Relaxed structures from a DFT study of Fe on Ge's site at the 30° Shockley partial in Ge (Fd-3m)

They can include metastable forms and reference structures, such as a clean host or a free molecule. Learned potentials proposed many of the starting structures, and made any amorphous part.

The defect in the dipole's cell (FeGe575, charge -1, net moment 3 μB), relaxed in r2SCAN:
576
Lattice="21.4749 -19.7064 0.976 20.3655 19.7064 -0.8394 0 0 16.0607" pbc="T T T"
Ge 12.514 9.423 -0.327
Ge 28.771 10.248 -0.29
Ge 17.224 6.144 -0.158
Ge 26.493 6.96 -0.197
Ge 26.47 9.409 -0.203
Ge 14.854 10.235 -0.209
Ge 14.879 12.706 -0.187
Ge 17.279 3.685 -0.089
Ge 24.245 3.682 -0.082
Ge 24.187 6.136 -0.137
Ge 19.546 6.957 -0.132
Ge 19.525 9.416 -0.147
Ge 21.845 10.233 -0.147
Ge 21.852 12.692 -0.116
Ge 17.219 13.517 -0.123
Ge 24.168 13.513 -0.146
Ge 24.205 15.97 -0.079
Ge 21.942 2.859 -0.049
Ge 17.279 15.979 -0.048
Ge 19.619 16.808 -0.025
Ge 19.748 -0.418 0.092
Ge 15.199 0.403 0.077
Ge 22.048 0.402 0.069
Ge 19.891 -2.873 0.198
Ge 12.935 -0.431 0.156
Ge 12.97 -2.903 0.287
Ge 26.885 -2.864 0.283
Ge 29.332 -6.951 0.445
Ge 10.747 -6.306 0.456
Ge 10.741 -3.899 0.458
Ge 31.681 -3.656 0.516
Ge 8.41 -7.027 0.579
Ge 31.676 -6.128 0.572
Ge 6.142 -2.896 0.699
Ge 34.036 -2.854 0.891
Ge 6.203 -0.41 0.876
Ge 3.947 0.429 0.971
Ge 41.284 -0.425 1.1
Ge 38.995 0.413 1.154
Ge 4.231 2.888 1.2
Ge 34.234 -0.395 1.322
Ge 6.601 3.688 1.283
Ge 6.647 6.156 1.372
Ge 34.548 3.757 1.474
Ge 34.575 6.196 1.524
Ge 8.996 6.94 1.587
Ge 29.954 6.991 1.649
Ge 32.242 2.98 1.684
Ge 29.941 9.434 1.682
Ge 11.352 10.254 1.662
Ge 9.6 -0.654 1.794
Ge 11.435 2.81 1.758
Ge 13.755 3.67 1.838
Ge 27.711 3.673 1.826
Ge 13.712 6.136 1.755
Ge 27.664 6.134 1.79
Ge 16.041 6.957 1.834
Ge 16.029 9.421 1.812
Ge 25.313 10.227 1.814
Ge 25.313 12.677 1.841
Ge 18.457 2.86 1.944
Ge 25.411 2.862 1.931
Ge 20.769 3.679 1.946
Ge 20.712 6.135 1.886
Ge 23.025 6.954 1.871
Ge 23.001 9.408 1.857
Ge 18.358 10.236 1.857
Ge 18.375 12.698 1.887
Ge 20.701 13.518 1.901
Ge 30.039 -0.405 1.98
Ge 20.753 15.977 1.974
Ge 23.075 16.808 1.953
Ge 16.287 -0.422 2.138
Ge 23.227 -0.42 2.084
Ge 11.749 0.382 2.136
Ge 18.586 0.405 2.097
Ge 25.513 0.407 2.056
Ge 18.756 -16.82 2.179
Ge 21.08 -15.988 2.164
Ge 21.134 -13.53 2.242
Ge 21.068 -3.693 2.217
Ge 16.422 -2.879 2.229
Ge 23.379 -2.874 2.225
Ge 16.517 -12.695 2.296
Ge 23.461 -12.709 2.263
Ge 16.521 -10.244 2.326
Ge 23.479 -10.247 2.298
Ge 18.833 -9.424 2.29
Ge 18.812 -6.969 2.281
Ge 25.799 -6.968 2.333
Ge 14.171 -6.171 2.344
Ge 21.124 -6.149 2.273
Ge 14.129 -3.715 2.292
Ge 28.086 -3.678 2.335
Ge 32.201 0.623 2.329
Ge 11.893 -9.47 2.446
Ge 25.809 -9.432 2.35
Ge 28.127 -6.144 2.421
Ge 9.583 -3.012 2.432
Ge 30.41 -2.82 2.421
Ge 30.493 -10.281 2.523
Ge 11.881 -7.029 2.474
Ge 32.851 -6.974 2.603
Ge 7.255 -6.218 2.606
Ge 7.277 -3.779 2.652
Ge 35.195 -6.17 2.791
Ge 7.578 0.375 2.8
Ge 35.244 -3.701 2.873
Ge 37.61 -2.899 2.948
Ge 2.83 -0.425 2.97
Ge 0.545 0.416 3.027
Ge 37.882 -0.438 3.158
Ge 35.62 0.395 3.241
Ge 7.8 2.824 3.272
Ge 35.689 2.88 3.427
Ge 10.176 6.08 3.632
Ge 33.423 7.004 3.552
Ge 10.172 3.583 3.691
Ge 31.09 3.873 3.662
Ge 31.086 6.28 3.673
Ge 12.513 6.933 3.738
Ge 12.518 9.415 3.698
Ge 28.787 10.232 3.72
Ge 28.86 2.876 3.844
Ge 26.505 6.96 3.808
Ge 26.477 9.412 3.806
Ge 14.854 10.238 3.81
Ge 14.876 12.709 3.837
Ge 14.949 2.853 3.891
Ge 17.272 3.677 3.93
Ge 24.249 3.684 3.934
Ge 17.218 6.137 3.859
Ge 24.196 6.138 3.876
Ge 19.54 6.955 3.885
Ge 19.524 9.415 3.867
Ge 21.845 10.235 3.868
Ge 21.859 12.694 3.896
Ge 17.216 13.517 3.9
Ge 24.177 13.517 3.865
Ge 24.225 15.975 3.931
Ge 28.9 0.403 3.991
Ge 21.947 2.86 3.965
Ge 17.271 15.978 3.98
Ge 19.608 16.807 3.999
Ge 19.783 -0.416 4.102
Ge 26.631 -0.415 4.1
Ge 15.076 0.4 4.128
Ge 22.076 0.405 4.084
Ge 22.216 -16.817 4.164
Ge 17.627 -15.985 4.212
Ge 24.557 -15.987 4.192
Ge 17.595 -3.698 4.237
Ge 19.896 -2.872 4.213
Ge 12.768 -0.457 4.235
Ge 17.666 -13.527 4.283
Ge 24.618 -13.525 4.274
Ge 19.982 -12.704 4.26
Ge 26.958 -12.713 4.345
Ge 19.992 -10.246 4.295
Ge 15.364 -9.427 4.344
Ge 22.312 -9.427 4.302
Ge 15.344 -6.977 4.34
Ge 22.293 -6.968 4.291
Ge 17.65 -6.153 4.29
Ge 24.615 -6.154 4.324
Ge 24.56 -3.695 4.259
Ge 12.973 -2.905 4.31
Ge 26.876 -2.864 4.303
Ge 13.065 -10.271 4.423
Ge 26.986 -10.243 4.373
Ge 29.326 -9.43 4.5
Ge 29.334 -6.946 4.455
Ge 10.7 -6.177 4.479
Ge 10.684 -3.713 4.49
Ge 31.681 -3.599 4.495
Ge 8.406 -7.026 4.593
Ge 31.675 -6.094 4.557
Ge 6.185 -2.925 4.705
Ge 6.4 -0.458 4.821
Ge 34.076 -2.86 4.876
Ge 4.098 0.409 4.935
Ge 32.296 0.629 4.901
Ge 34.442 -0.422 5.228
Ge 41.229 -0.426 5.159
Ge 38.945 0.414 5.224
Ge 4.253 2.878 5.204
Ge 6.615 3.681 5.278
Ge 6.657 6.152 5.377
Ge 34.579 3.771 5.457
Ge 34.587 6.209 5.534
Ge 32.283 2.984 5.571
Ge 9.002 6.942 5.598
Ge 29.948 7.018 5.718
Ge 29.94 9.453 5.725
Ge 11.346 10.276 5.67
Ge 11.403 2.792 5.788
Ge 13.702 6.122 5.778
Ge 27.657 6.155 5.814
Ge 16.028 9.414 5.827
Ge 25.311 10.226 5.824
Ge 30.257 -0.365 5.925
Ge 13.738 3.65 5.861
Ge 27.703 3.701 5.85
Ge 20.715 6.137 5.898
Ge 16.034 6.949 5.851
Ge 23.027 6.955 5.883
Ge 23.001 9.408 5.871
Ge 18.359 10.23 5.873
Ge 18.381 12.692 5.901
Ge 25.307 12.675 5.859
Ge 20.707 13.516 5.913
Ge 18.463 2.862 5.957
Ge 25.41 2.867 5.951
Ge 20.773 3.68 5.96
Ge 20.763 15.976 5.983
Ge 23.088 16.808 5.961
Ge 16.325 -0.423 6.109
Ge 23.222 -0.418 6.122
Ge 18.614 0.408 6.089
Ge 25.51 0.411 6.103
Ge 18.751 -16.818 6.204
Ge 21.077 -15.984 6.187
Ge 21.068 -3.69 6.236
Ge 16.429 -2.879 6.237
Ge 23.379 -2.872 6.246
Ge 21.132 -13.524 6.261
Ge 16.527 -12.686 6.306
Ge 23.459 -12.7 6.282
Ge 16.526 -10.237 6.341
Ge 23.482 -10.238 6.315
Ge 18.837 -9.419 6.308
Ge 18.812 -6.965 6.301
Ge 25.809 -6.955 6.348
Ge 21.125 -6.147 6.293
Ge 14.137 -3.716 6.314
Ge 28.104 -3.654 6.35
Ge 11.574 0.356 6.259
Ge 11.895 -9.467 6.435
Ge 25.813 -9.421 6.368
Ge 11.887 -7.03 6.438
Ge 14.179 -6.17 6.353
Ge 28.142 -6.127 6.431
Ge 30.44 -2.796 6.423
Ge 30.494 -10.277 6.537
Ge 32.835 -6.941 6.612
Ge 7.248 -6.226 6.627
Ge 9.549 -3.001 6.581
Ge 7.255 -3.789 6.7
Ge 35.184 -6.159 6.812
Ge 35.224 -3.689 6.904
Ge 2.9 -0.423 6.929
Ge 7.391 0.414 6.925
Ge 37.587 -2.888 6.97
Ge 0.615 0.418 6.997
Ge 37.755 -0.418 7.216
Ge 9.528 -0.648 7.257
Ge 35.46 0.448 7.317
Ge 7.764 2.847 7.306
Ge 35.655 2.916 7.452
Ge 33.43 7.011 7.566
Ge 10.153 3.592 7.712
Ge 31.149 3.712 7.656
Ge 10.166 6.088 7.651
Ge 31.133 6.17 7.675
Ge 12.512 9.429 7.707
Ge 28.771 10.252 7.741
Ge 12.505 6.943 7.752
Ge 26.49 6.972 7.824
Ge 26.469 9.418 7.82
Ge 14.854 10.236 7.821
Ge 14.879 12.706 7.845
Ge 14.965 2.851 7.903
Ge 28.864 2.896 7.853
Ge 17.279 3.685 7.943
Ge 17.225 6.144 7.874
Ge 24.188 6.139 7.893
Ge 19.547 6.958 7.9
Ge 19.526 9.416 7.884
Ge 21.846 10.234 7.884
Ge 21.853 12.693 7.915
Ge 17.22 13.517 7.907
Ge 24.169 13.512 7.884
Ge 29.072 0.448 7.951
Ge 21.943 2.86 7.982
Ge 24.245 3.684 7.952
Ge 17.281 15.979 7.984
Ge 24.206 15.97 7.953
Ge 19.621 16.808 8.006
Ge 19.758 -0.416 8.132
Ge 26.767 -0.4 8.078
Ge 15.197 0.403 8.111
Ge 22.062 0.405 8.116
Ge 22.234 -16.816 8.172
Ge 17.613 -15.983 8.232
Ge 24.572 -15.987 8.197
Ge 19.897 -2.87 8.234
Ge 12.933 -0.431 8.188
Ge 17.661 -13.524 8.301
Ge 24.626 -13.525 8.283
Ge 19.98 -12.702 8.278
Ge 19.996 -10.242 8.311
Ge 22.316 -9.421 8.319
Ge 22.304 -6.961 8.307
Ge 17.643 -6.148 8.308
Ge 24.627 -6.142 8.34
Ge 17.592 -3.692 8.256
Ge 24.578 -3.68 8.274
Ge 12.97 -2.902 8.318
Ge 26.9 -2.853 8.323
Ge 26.966 -12.717 8.355
Ge 13.051 -10.248 8.439
Ge 26.989 -10.244 8.387
Ge 15.361 -9.429 8.361
Ge 15.337 -6.978 8.358
Ge 29.326 -9.424 8.514
Ge 29.331 -6.937 8.474
Ge 10.748 -6.304 8.486
Ge 10.741 -3.898 8.488
Ge 31.661 -3.573 8.534
Ge 8.41 -7.024 8.609
Ge 31.665 -6.074 8.58
Ge 6.143 -2.896 8.73
Ge 34.044 -2.834 8.907
Ge 6.202 -0.41 8.907
Ge 3.946 0.429 9.004
Ge 41.298 -0.425 9.131
Ge 39.016 0.416 9.184
Ge 4.232 2.888 9.232
Ge 34.29 -0.383 9.325
Ge 6.601 3.691 9.314
Ge 6.648 6.159 9.403
Ge 34.563 3.773 9.503
Ge 34.587 6.21 9.554
Ge 8.997 6.947 9.618
Ge 32.254 3.025 9.706
Ge 29.959 7.01 9.69
Ge 29.944 9.447 9.716
Ge 11.345 10.284 9.686
Ge 9.598 -0.655 9.824
Ge 11.434 2.81 9.788
Ge 13.712 6.137 9.784
Ge 27.66 6.173 9.816
Ge 16.028 9.424 9.843
Ge 25.315 10.226 9.845
Ge 13.754 3.671 9.868
Ge 27.702 3.73 9.858
Ge 20.714 6.136 9.916
Ge 16.041 6.959 9.864
Ge 23.027 6.954 9.902
Ge 23.002 9.409 9.888
Ge 18.358 10.237 9.888
Ge 18.374 12.7 9.919
Ge 25.314 12.675 9.872
Ge 20.701 13.518 9.932
Ge 18.46 2.861 9.974
Ge 25.423 2.87 9.958
Ge 20.772 3.679 9.978
Ge 20.752 15.977 10.006
Ge 23.076 16.807 9.985
Ge 23.289 -0.408 10.117
Ge 30.081 -0.343 10.068
Ge 18.588 0.407 10.13
Ge 25.603 0.416 10.097
Ge 18.763 -16.817 10.211
Ge 21.085 -15.985 10.195
Ge 16.288 -0.421 10.17
Ge 11.747 0.382 10.167
Ge 21.138 -13.525 10.274
Ge 16.527 -12.684 10.326
Ge 23.465 -12.704 10.294
Ge 23.485 -10.24 10.33
Ge 18.84 -9.415 10.321
Ge 18.82 -6.961 10.312
Ge 21.134 -6.14 10.306
Ge 14.13 -3.713 10.323
Ge 21.085 -3.683 10.251
Ge 16.423 -2.877 10.26
Ge 23.402 -2.863 10.266
Ge 32.268 0.662 10.269
Ge 16.528 -10.235 10.357
Ge 25.814 -9.422 10.382
Ge 25.809 -6.955 10.366
Ge 14.174 -6.167 10.375
Ge 28.104 -3.655 10.38
Ge 11.896 -9.462 10.479
Ge 11.883 -7.023 10.506
Ge 28.137 -6.125 10.455
Ge 9.582 -3.012 10.463
Ge 30.417 -2.774 10.477
Ge 30.493 -10.271 10.553
Ge 32.836 -6.93 10.629
Ge 7.256 -6.219 10.638
Ge 7.277 -3.78 10.683
Ge 35.191 -6.16 10.817
Ge 7.577 0.375 10.831
Ge 35.235 -3.694 10.903
Ge 37.606 -2.897 10.975
Ge 2.829 -0.426 11.005
Ge 0.544 0.416 11.063
Ge 37.9 -0.439 11.184
Ge 35.644 0.395 11.266
Ge 7.8 2.824 11.303
Ge 35.691 2.878 11.456
Ge 33.431 7.012 11.584
Ge 10.171 3.585 11.72
Ge 31.098 3.885 11.7
Ge 10.175 6.083 11.661
Ge 31.099 6.287 11.707
Ge 12.514 9.426 11.719
Ge 28.853 2.934 11.85
Ge 12.511 6.94 11.763
Ge 26.506 6.964 11.847
Ge 26.477 9.415 11.842
Ge 14.851 10.244 11.838
Ge 28.789 10.232 11.756
Ge 14.95 2.853 11.92
Ge 17.218 6.139 11.889
Ge 24.199 6.137 11.906
Ge 19.541 6.955 11.915
Ge 19.524 9.415 11.897
Ge 21.845 10.234 11.899
Ge 14.869 12.716 11.866
Ge 21.859 12.694 11.927
Ge 17.211 13.519 11.93
Ge 24.178 13.514 11.897
Ge 21.954 2.861 11.995
Ge 17.272 3.678 11.959
Ge 24.257 3.682 11.966
Ge 17.264 15.98 12.01
Ge 24.226 15.973 11.962
Ge 19.603 16.808 12.029
Ge 19.798 -0.414 12.125
Ge 22.097 0.407 12.105
Ge 29.053 0.512 12.139
Ge 22.217 -16.817 12.196
Ge 17.627 -15.983 12.242
Ge 24.558 -15.985 12.223
Ge 19.901 -2.869 12.243
Ge 26.761 -0.37 12.161
Ge 15.074 0.4 12.157
Ge 17.669 -13.525 12.314
Ge 24.62 -13.523 12.305
Ge 19.985 -12.7 12.291
Ge 19.997 -10.24 12.326
Ge 22.318 -9.418 12.334
Ge 22.306 -6.956 12.323
Ge 17.653 -6.149 12.32
Ge 17.599 -3.696 12.267
Ge 24.599 -3.67 12.299
Ge 12.972 -2.905 12.34
Ge 12.767 -0.457 12.265
Ge 26.959 -12.709 12.376
Ge 26.989 -10.237 12.404
Ge 15.368 -9.422 12.375
Ge 15.348 -6.973 12.371
Ge 24.631 -6.135 12.359
Ge 26.924 -2.829 12.362
Ge 13.07 -10.265 12.454
Ge 29.327 -9.419 12.532
Ge 29.34 -6.932 12.492
Ge 10.7 -6.176 12.511
Ge 10.684 -3.713 12.521
Ge 8.407 -7.026 12.627
Ge 31.67 -6.055 12.598
Ge 31.659 -3.544 12.59
Ge 6.185 -2.926 12.736
Ge 32.24 0.546 12.78
Ge 34.074 -2.851 12.907
Ge 6.399 -0.458 12.853
Ge 4.097 0.408 12.968
Ge 34.419 -0.41 13.229
Ge 41.222 -0.426 13.196
Ge 4.253 2.878 13.235
Ge 38.934 0.412 13.263
Ge 6.615 3.68 13.308
Ge 6.657 6.151 13.406
Ge 34.553 3.744 13.482
Ge 32.266 2.896 13.582
Ge 34.577 6.187 13.564
Ge 9.002 6.942 13.627
Ge 11.347 10.275 13.697
Ge 11.403 2.792 13.817
Ge 13.701 6.124 13.804
Ge 29.952 7.007 13.755
Ge 29.942 9.444 13.759
Ge 13.737 3.652 13.888
Ge 27.711 3.7 13.889
Ge 20.716 6.136 13.928
Ge 27.659 6.151 13.854
Ge 16.033 6.95 13.879
Ge 23.028 6.953 13.913
Ge 16.026 9.417 13.855
Ge 23.001 9.407 13.901
Ge 18.358 10.231 13.902
Ge 25.312 10.223 13.86
Ge 18.378 12.693 13.93
Ge 25.307 12.672 13.893
Ge 20.705 13.516 13.943
Fe 30.349 -0.36 13.996
Ge 18.464 2.862 13.985
Ge 25.418 2.863 13.983
Ge 20.775 3.68 13.989
Ge 20.76 15.976 14.013
Ge 23.086 16.808 13.991
Ge 16.326 -0.422 14.134
Ge 23.235 -0.415 14.143
Ge 18.615 0.407 14.109
Ge 25.528 0.405 14.129
Ge 18.747 -16.819 14.235
Ge 21.073 -15.985 14.218
Ge 21.132 -13.524 14.292
Ge 16.519 -12.698 14.336
Ge 23.459 -12.698 14.312
Ge 23.486 -10.235 14.345
Ge 18.833 -9.424 14.338
Ge 18.812 -6.968 14.331
Ge 21.125 -6.148 14.322
Ge 14.136 -3.717 14.344
Ge 21.071 -3.691 14.264
Ge 16.428 -2.879 14.265
Ge 23.383 -2.87 14.274
Ge 11.575 0.356 14.289
Ge 16.521 -10.245 14.372
Ge 25.818 -9.414 14.399
Ge 25.821 -6.944 14.382
Ge 14.178 -6.171 14.383
Ge 28.176 -3.621 14.402
Ge 11.895 -9.469 14.466
Ge 11.886 -7.032 14.469
Ge 28.154 -6.104 14.47
Ge 30.494 -10.277 14.566
Ge 32.833 -6.945 14.64
Ge 9.549 -3.001 14.612
Ge 30.508 -2.695 14.583
Ge 7.248 -6.226 14.659
Ge 7.255 -3.789 14.732
Ge 35.179 -6.156 14.845
Ge 35.219 -3.685 14.934
Ge 37.579 -2.889 15.003
Ge 2.897 -0.424 14.961
Ge 0.61 0.416 15.031
Ge 7.393 0.413 14.955
Ge 9.529 -0.648 15.288
Ge 37.717 -0.417 15.25
Ge 35.404 0.44 15.35
Ge 7.764 2.847 15.336
Ge 35.639 2.905 15.481
Ge 33.419 6.991 15.594
Ge 10.154 3.591 15.742
Ge 31.136 3.645 15.674
Ge 10.166 6.086 15.681
Ge 31.13 6.12 15.704
Ge 12.506 6.939 15.78
Ge 29.019 0.327 15.885
Ge 28.855 2.806 15.875
Ge 14.965 2.852 15.932
Ge 26.714 -0.409 16.15
Ge 22.231 -16.817 16.203
Ge 24.569 -15.989 16.227
Ge 17.601 -15.99 16.262
Ge 17.654 -13.531 16.332
Ge 24.624 -13.527 16.312
Ge 19.973 -12.708 16.308
Ge 19.991 -10.249 16.341
Ge 22.311 -9.427 16.349
Ge 22.297 -6.969 16.336
Ge 17.638 -6.153 16.336
Ge 17.587 -3.696 16.284
Ge 24.569 -3.693 16.301
Ge 26.964 -12.722 16.384
Ge 26.987 -10.25 16.416
Ge 15.355 -9.438 16.39
Ge 15.332 -6.985 16.388
Ge 24.618 -6.151 16.368
Ge 13.045 -10.263 16.468
Ge 29.323 -9.434 16.545
